First-principles data

crystal; case; theory; remark; initial-state zinc 1s core-electron binding energy minus its mean value in the film without defects [eV]; initial-state zinc 1s core-electron binding energy minus that of the same atom without the defect [eV]
amorphous InGaZnO4 (cooled at 3 K/ps); "Zn atom (bonded to 4 O; 3.69 Å from the defect) at an O vacancy (charge +2; the missing O was bonded to 2 In, 1 Ga and 1 Zn; nearest metals In at 2.4 Å, In at 2.5 Å, Zn at 2.5 Å, Ga at 2.9 Å and Ga at 3.4 Å)"; r2SCAN meta-GGA; "not checked against measurements; a learned potential made the glass; without the cell's charged background, about 0.2 eV higher per unit of positive charge; with the core hole its sign may differ"; 0.25; 0.35